First-principles data

At the PBEsol on r2SCAN geometries level, Be in solid solution in trimolybdenum silicide (Pm3̄n) (element-rich limits at μ_i = μ_i(pure element) or where a vacancy formation energy reaches zero, other compounds neglected) (remark: the same calculation in r2SCAN missed its lab check; this route is in doubt) shows an equilibrium activation energy Q for diffusion via Mo vacancies in the Mo-rich limit, measured from its lowest-energy site of 5.65 eV and an equilibrium activation energy Q for diffusion via Mo vacancies in the Si-rich limit, measured from its lowest-energy site of 3.28 eV.